Calculations on ZrCu4Zn8 (I4/mmm) with r2SCAN yield a first-neighbor distance r(Cu–Cu) of 2.43 Å, a nearest-neighbour bond length d(Cu–Zn) of 2.48 Å and a nearest-neighbour bond length d(Zr–Zn) of 2.96 Å.

With r2SCAN+U, we obtain for Li2GaVO4 (P-1) a nearest-neighbour bond length d(Ga–O) of 1.98 Å, a nearest-neighbour bond length d(V–O) of 2.00 Å and a nearest-neighbour bond length d(Li–O) of 2.10 Å.

Calculations on CuZnCl4 (P-1) with r2SCAN+rVV10 yield a nearest-neighbour bond length d(Cu–Cl) of 2.29 Å and a nearest-neighbour bond length d(Zn–Cl) of 2.37 Å.

Calculations on GaRuSbO6 (P4_2nm) with r2SCAN yield a nearest-neighbour bond length d(Ga–O) of 1.96 Å, a nearest-neighbour bond length d(Ru–O) of 1.97 Å and a nearest-neighbour bond length d(Sb–O) of 1.99 Å.

With r2SCAN, we obtain for HfZrB4 (Pmmm) a first-neighbor distance r(B–B) of 1.81 Å, a nearest-neighbour bond length d(Hf–B) of 2.52 Å and a nearest-neighbour bond length d(Zr–B) of 2.53 Å.

With r2SCAN, we obtain for ScGe3 (Cmcm) a first-neighbor distance r(Ge–Ge) of 2.50 Å and a nearest-neighbour bond length d(Sc–Ge) of 2.84 Å.

Calculations on Sr2CuZn7 (P-4m2) with r2SCAN yield a nearest-neighbour bond length d(Cu–Zn) of 2.50 Å, a first-neighbor distance r(Zn–Zn) of 2.50 Å and a nearest-neighbour bond length d(Sr–Cu) of 3.35 Å.

Calculations on NaP2Po (P2_1/m) with r2SCAN+rVV10 yield a first-neighbor distance r(P–P) of 2.21 Å, a nearest-neighbour bond length d(P–Po) of 2.61 Å and a nearest-neighbour bond length d(Na–P) of 3.00 Å.